rev-vdW-DF2 gives the Sc adatom defect in free-standing monolayer MoSe2 (2H phase) (remark: such values missed their lab check) an ε(2+/+) − Ev of -0.06 eV, an Ec − ε(2+/+) of 1.55 eV and a (+2/+1) transition level referenced to vacuum of -5.59 eV. r²SCAN with HSE06 band edges gives Pd on Ge's site in alpha-quartz GeO2 (P3121) (remark: not converged with the cell's size; less sure for a partly filled d or f shell; a charge may not be stable; an unsure finite-size correction; the carriers may be the host's own; the host's gap may be too narrow) an ε(4+/3+) − Ev of 0.03 eV and an Ec − ε(4+/3+) of 5.46 eV. HISS gives the vacancy–H complex (V_{O}–H_{i}) in quartz (O2Si) (P3221, No. 154) (net spin 0 μB at charge +1 and 1 μB at charge 0) (remark: one charge is never the lowest (negative U); this method missed its lab check) an ε(+/0) − Ev of 5.98 eV and an Ec − ε(+/0) of 2.99 eV. DD-RSH-CAM gives Nb on the Zn site in ordered Mg0.25Zn0.75Se (P-43m, No. 215) (an ordered alloy) (remark: less sure for a partly filled d or f shell; a charge may not be stable) an ε(3+/2+) − Ev of 0.24 eV and an Ec − ε(3+/2+) of 3.13 eV. HSE06 predicts that Fe on the Ta site in ferroelectric LiO3Ta (remark: less sure for a partly filled d or f shell; the carriers may be the host's own; a charge may not be stable; the host's gap is unsure; this method missed its lab check) has an ε(4+/3+) − Ev of 0.66 eV, an Ec − ε(4+/3+) of 4.77 eV, an ε(3+/0) − Ev of 1.26 eV and an Ec − ε(3+/0) of 4.16 eV. HSE06 predicts that the As–vacancy complex (As_{Ge}–V_{Ge}) in Ge (in its lowest form at each charge) (remark: the spin is unsure) has an ε(0/−) − Ev of 0.18 eV, a pressure coefficient of the energy separation from the VBM up to the (0/-1) level of 3 meV/GPa and a pressure coefficient of EC − ε(0/-1) of 48 meV/GPa. HSE06 predicts that Ca on the Ga site in β-Ga2O3 (C2/m, No. 12) (on the Ga site with 6 O neighbours at a mean 2.00 Å, net spin 2 μB at charge +1 and 1 μB at charge 0, in a metastable form at charge 0) has an ε(+/0) − Ev of 0.48 eV and an Ec − ε(+/0) of 3.73 eV. DD-r²SCAN predicts that F on the O site in rutile (O2Ti) (net spin 0 μB at charge +1 and 1 μB at charge 0) (remark: depends on the cell's size) has an ε(+/0) − Ev of 3.16 eV and an Ec − ε(+/0) of 0.31 eV. r²SCAN with HSE06 band edges predicts that Mo on the Si site in CN4Si2 (Aea2, No. 41) (remark: less sure for a partly filled d or f shell; the carriers may be the host's own; a charge may not be stable; the host's gap may be too narrow) has an ε(−/2−) − Ev of 4.86 eV and an Ec − ε(−/2−) of 0.91 eV. HSE06 gives an adatom of Cl on the S face of free-standing Janus 2H-MoSSe monolayer (remark: such values missed their lab check) an ε(+/0) − Ev of 0.69 eV, an Ec − ε(+/0) of 1.41 eV, a (+1/0) transition level referenced to vacuum of -5.37 eV, an ε(0/−) − Ev of 1.55 eV, an Ec − ε(0/−) of 0.56 eV and a (0/-1) transition level referenced to vacuum of -4.52 eV. PBEsol on r²SCAN geometries gives an extra Sr atom in porous organosilicate glass (SiCOH) with two methyl groups to three Si (mean over cells' lowest sites) (remark: not checked against measurements; the glass is a bond-switching model) an ε(2+/0) − Ev of 3.33 eV. HSE06 gives P on C's site next to vanadium (V, which isn't a vacancy) on Si's site in 4H-SiC (P63mc) (in its lowest form at each charge) (remark: not checked against measurements) an ε(2+/+) − Ev of 0.68 eV, a pressure coefficient of the energy separation from the VBM up to the (+2/+1) level of 11 meV/GPa and a pressure coefficient of EC − ε(+2/+1) of -9 meV/GPa. HSE06 predicts that Mo on the Ga site in ordered Ga0.5Al0.5Sb (P-4m2, No. 115) (an ordered alloy) (remark: spin-orbit coupling matters here, and is left out; less sure for a partly filled d or f shell) has an ε(+/0) − Ev of 0.47 eV, an Ec − ε(+/0) of 0.62 eV, an ε(0/−) − Ev of 0.85 eV and an Ec − ε(0/−) of 0.24 eV. r2SCAN predicts that an extra Ni atom in porous organosilicate glass (SiCOH) with two methyl groups to three Si (mean over cells' lowest sites) (remark: not checked against measurements; the glass is a bond-switching model) has an ε(2+/+) − Ev of 1.03 eV, an ε(+/0) − Ev of 3.42 eV and an ε(0/−) − Ev of 5.20 eV. DD-RSH-CAM gives Pd on the In site in ordered In0.5Al0.5P (P-4m2, No. 115) (remark: less sure for a partly filled d or f shell) an ε(+/0) − Ev of 0.37 eV, an Ec − ε(+/0) of 2.01 eV, an ε(0/−) − Ev of 0.90 eV, an Ec − ε(0/−) of 1.48 eV, an ε(−/2−) − Ev of 1.59 eV and an Ec − ε(−/2−) of 0.79 eV. HSE06 gives Y_Mo–H_ad defect pair in a free-standing trigonal-prismatic (2H) MoS2 monolayer (remark: the same atoms are lower as another defect; such values missed their lab check) an ε(0/−) − Ev of 1.02 eV, an Ec − ε(0/−) of 1.20 eV and a (0/-1) transition level referenced to vacuum of -5.35 eV. r2SCAN predicts that the Al–F complex (Al_{Ga}–F_{i}) in GaInO4Zn (P2/m, No. 10) (with its cations ordered, net spin 1 μB at charge 0 and 0 μB at charge -1) (remark: this method missed its lab check) has an ε(0/−) − Ev of 0.25 eV and an Ec − ε(0/−) of 1.54 eV. r²SCAN+rVV10 on r²SCAN geometries gives an interstitial La atom in borosilicate glass with a B:Si ratio of 4:15 (mean over cells' lowest sites) (remark: not checked against measurements; the glass is a bond-switching model) an ε(3+/+) − Ev of 2.19 eV and an ε(+/0) − Ev of 4.71 eV. HISS gives Re on the W site in 2H-Se2W (P63/mmc, No. 194) (net spin 0 μB at charge +1 and 1 μB at charge 0) (remark: probably too deep; this method missed its lab check) an ε(+/0) − Ev of 1.00 eV and an Ec − ε(+/0) of 0.53 eV. HSE06 on r²SCAN geometries gives an Co atom inserted into amorphous Zr2Al2O7 (mean over cells' lowest sites) (remark: not checked against measurements; a learned potential made the glass) an ε(3+/2+) − Ev of 1.12 eV and an ε(2+/+) − Ev of 3.46 eV. r²SCAN+rVV10 with HSE06 band edges gives P on the Se site in orthorhombic Sb2Se3 (on the 4c site with 3 Sb neighbours at a mean 2.87 Å) (remark: this method missed its lab check) an ε(+/−) − Ev of 0.58 eV and an Ec − ε(+/−) of 0.83 eV. dielectric-dependent range-separated hybrid r²SCAN gives Ga on Sn's site beside a vacancy of S in free-standing monolayer 1T-SnS2 (remark: such values missed their lab check) an ε(+/0) − Ev of 2.32 eV, an Ec − ε(+/0) of 1.26 eV, a (+1/0) transition level referenced to vacuum of -5.71 eV, an ε(0/−) − Ev of 2.69 eV, an Ec − ε(0/−) of 0.90 eV and a (0/-1) transition level referenced to vacuum of -5.34 eV. HISS predicts that a Rh interstitial in AsGa (net spin 2 μB at charge +1 and 1 μB at charge 0) (remark: this method missed its lab check) has an ε(+/0) − Ev of 1.01 eV and an Ec − ε(+/0) of 0.71 eV. HISS predicts that Au on the Zr site in m-O2Zr (net spin 0 μB at charge -1 and 1 μB at charge -2) (remark: this method missed its lab check) has an ε(−/2−) − Ev of 3.86 eV and an Ec − ε(−/2−) of 2.28 eV.